Calculated properties

Q: What does transition-state theory on r²SCAN+rVV10 give for the reaction [C5H6O2]H* + Hf(NEtMe)4 → [C5H6O2]Hf(NEtMe)3* + HNEtMe (Hf(NEtMe)4 = tetrakis(ethylmethylamido)hafnium) at a full inhibitor layer of acetylacetone (enol) (bound by Hacac → C5H7O2* + ½ H2; 2.5 per nm²) on clean Ru(0001) (1.57 nm² supercell, gas pressure 10 Pa) (remark: not checked against measurements; with estimated vibrations)?
A: The log10 of the attempt frequency for desorption of the volatile product in s⁻¹ at 250 °C is 20.3 and the log10 of the first-order rate constant for desorption of the gaseous product in s⁻¹ at 250 °C is 11.4.

Task: estimate the rev-vdW-DF2//r²SCAN+rVV10 result for the reaction Si-H* + HfCp(NMe2)3 → Si-NMe2* + HfH(C5H5)(NMe2)2 (HfCp(NMe2)3 = (cyclopentadienyl)tris(dimethylamido)hafnium) on β-Si3N4(0001) with 6.0 Si-H and 6.0 NH per nm² (1.50 nm² cell) (remark: r2SCAN+rVV10 missed its lab check on barriers).
Answer: activation barrier from the adsorbed state 1.72 eV and transition-state energy relative to the separated reactants 1.05 eV

Task: estimate the r²SCAN+rVV10 result for Co(CO)3(NO) adsorbed on a full inhibitor layer of butanethiol (bound by BuSH → C4H9S* + ½ H2; 6.1 per nm²), less one molecule per cell, on clean Cu(111) (1.48 nm² periodic slab model) (remark: not checked against measurements).
Answer: adsorption energy of the intact molecule, negative when bound -0.49 eV

Task: estimate the transition-state theory on r²SCAN+rVV10 result for the reaction Co(C5H5)* + H2 → CoH* + CpH on Cu2O(100) with 5.6 bridging OH per nm² (a model of copper's native oxide), carrying the product of O-H* + CoCp2 → O-Co(C5H5)* + CpH (1.43 nm² supercell, gas pressure 10 Pa) (remark: not checked against measurements; its electronic state is in doubt; the precursor's own reaction is doubtful).
Answer: −kB d ln k_des/d(1/T) of the gaseous product at 250 °C 1.36 eV, log10 of the attempt frequency for desorption of the volatile product in s⁻¹ at 250 °C 18.2 and log10 of the first-order rate constant for desorption of the gaseous product in s⁻¹ at 250 °C 5.1

Task: estimate the r²SCAN+rVV10 result for bis(ethylcyclopentadienyl)ruthenium adsorbed on a full inhibitor layer of aniline (bound by aniline + OH* → C6H6N* + H2O; 3.8 per nm²), less one molecule per cell, on model ruthenium native oxide, disordered RuO₂ on Ru(0001), OH density 3.8 per nm² (1.57 nm² periodic slab model) (remark: one patch of a glass that a learned potential made).
Answer: nearest-neighbor distance from the molecule's H to surface O 2.25 Å, Δz of the precursor's Ru from the undisturbed layer's top heavy atom, positive above it -1.4 Å and Bader net charge of the adsorbate 0.08 e

Task: estimate the transition-state theory on optB88-vdW//r²SCAN+rVV10 result for the reaction Mo(C6H6)2 → Mo(C6H6)* + C6H6 on O-covered TiN(111) (1 ML O in the sites the next N layer would occupy), 1/3 of the O carrying H (0.93 nm² supercell, gas pressure 10 Pa) (remark: r2SCAN+rVV10 missed its lab check on sticking probabilities; a lower path may exist; a structure isn't fully relaxed).
Answer: log10 of the net turnover frequency in s⁻¹ at 150 °C, neglecting competing reactions -6.7, log10 of the net turnover frequency in s⁻¹ at 250 °C, neglecting competing reactions -5.2, log10 of the net turnover frequency in s⁻¹ at 350 °C, neglecting competing reactions -4.2 and log10 of the net turnover frequency in s⁻¹ at 450 °C, neglecting competing reactions -3.5

Q: What does transition-state theory on HSE06-D3(BJ)//r²SCAN+rVV10 give for the reaction C4H7O2* + H2 → nPrCOOH + H* at a full inhibitor layer of butanoic acid (bound by nPrCOOH + OH* → C4H7O2* + H2O; 0.7 per nm²) on amorphous SiO₂ with a methylated surface, used as a model of SiOCH, having 2.8 Si-CH₃ and 1.4 OH per square nanometer (1.45 nm² supercell, gas pressure 10 Pa) (remark: r2SCAN+rVV10 missed its lab check on layers' densities and losses; one patch of a glass that a learned potential made; the slab may have a lower form)?
A: The log10 of the net turnover frequency in s⁻¹ at 150 °C, neglecting competing reactions is -14.6, the log10 of the net turnover frequency in s⁻¹ at 250 °C, neglecting competing reactions is -11.4, the log10 of the net turnover frequency in s⁻¹ at 350 °C, neglecting competing reactions is -9.2 and the log10 of the net turnover frequency in s⁻¹ at 450 °C, neglecting competing reactions is -7.6.

Q: What does transition-state theory on rev-vdW-DF2//r²SCAN+rVV10 give for the reaction MoF6 → MoF5* + F* at a full inhibitor layer of butanethiol (bound by BuSH → C4H9S* + ½ H2; 6.1 per nm²) on clean W(110) (1.48 nm² supercell, gas pressure 10 Pa) (remark: not checked against measurements; each molecule is taken to wait as the bound ion; from a constrained structure, not a true saddle; other bonds change too; the adsorbed precursor is ionized, so this holds only at about one per cell; the inhibitors move aside, over an unknown barrier; the top may be a constrained point on the way into the layer; with estimated vibrations)?
A: The Arrhenius activation energy for reaction from the adsorbed state (400 °C) is 2.34 eV and the log10 of the first-order rate constant for reaction of the adsorbed species, in s⁻¹, at 400 °C is -5.4.

Task: estimate the r²SCAN+rVV10 result for the reaction Si-H* + MoCl5 → Si-Cl* + MoHCl4 on NH₂/H-terminated Si(100)-(2×1) (one of each per dimer, all NH₂ on the same side of the dimer row) (1.18 nm² periodic slab model) (remark: this method missed its lab check on barriers; includes a rearrangement of the surface; the adsorbed molecule has a nearly broken bond).
Answer: activation barrier from the adsorbed state 1.73 eV

Task: estimate the transition-state theory on ωB97M-V//r²SCAN+rVV10 result for the reaction Mo(CO)6 → Mo(CO)5* + CO at a full inhibitor layer of trimethoxy(phenyl)silane (bound by SiPh(OMe)3 + H* → SiC8H11O2* + CH4O; 1.8 per nm²) on non-crystalline Al₂O₃ with 7.2 surface OH groups per square nanometer (1.11 nm² supercell, gas pressure 10 Pa) (remark: not checked against measurements; one patch of a glass that a learned potential made; the slab has a lower form; with estimated vibrations).
Answer: log10 of the first-order rate constant for reaction of the adsorbed species, in s⁻¹, at 250 °C -4.6

Task: estimate the transition-state theory on rev-vdW-DF2//r²SCAN+rVV10 result for tris(methylcyclopentadienyl)yttrium adsorbed on a full inhibitor layer of aniline (bound by aniline + OH* → C6H6N* + H2O; 4.2 per nm²) on non-crystalline HfO₂ with 6.7 surface OH groups per square nanometer (1.19 nm² periodic slab model) (remark: not checked against measurements; one patch of a glass that a learned potential made; with estimated vibrations).
Answer: Arrhenius E_des for intact molecular desorption at 250 °C 0.65 eV, log10 k_des (k_des in s⁻¹) for desorption of the intact molecule at 150 °C 10.4, log10 k_des (k_des in s⁻¹) for desorption of the intact molecule at 250 °C 11.9 and log10 k_des (k_des in s⁻¹) for desorption of the intact molecule at 350 °C 12.9

Task: estimate the transition-state theory on rev-vdW-DF2//r²SCAN+rVV10 result for the reaction C5H7O2* + H2 → Hacac + H* at a full inhibitor layer of acetylacetone (enol) (bound by Hacac → C5H7O2* + H*; 2.6 per nm²) on clean C54-TiSi₂(001) (1.57 nm² supercell, gas pressure 10 Pa) (remark: r2SCAN+rVV10 missed its lab check on layers' densities and losses; from a constrained structure, not a true saddle; the slab has a lower form; with estimated vibrations).
Answer: log10 of the net turnover frequency in s⁻¹ at 150 °C, neglecting competing reactions -20.9, log10 of the net turnover frequency in s⁻¹ at 250 °C, neglecting competing reactions -15.4, log10 of the net turnover frequency in s⁻¹ at 350 °C, neglecting competing reactions -11.8 and log10 of the net turnover frequency in s⁻¹ at 450 °C, neglecting competing reactions -9.2